| Formula | Symmetry | Method | Remark | Elastic stiffness c44 [GPa] | ν (Hill average) | Isotropic aggregate VP [km/s] | Speed of sound (shear waves, polycrystal) [km/s] | θD from the mean sound velocity [K] |
|---|---|---|---|---|---|---|---|---|
| Bi2PS | R-3m | PET-MAD-S 1.6 (machine-learned potential) | doubtful: it relaxed to a cell whose proportions differ from the given one's by over 8% | 31.57 | 0.371 | 3.330 | 1.506 | 172.6 |
| MgPb3S2Se2 | R-3m | PET-OMAD-S (machine-learned potential) | - | 47.00 | 0.266 | 3.642 | 2.057 | 233.6 |
| Mg3Cd2HgS6 | P3m1 | PET-MAD-S 1.6 (machine-learned potential) | - | 15.42 | 0.365 | 4.530 | 2.088 | 242.2 |
| BeZnS2 | P3m1 | MACE-MPA-0 (machine-learned potential) | - | 32.15 | 0.288 | 6.296 | 3.433 | 440.4 |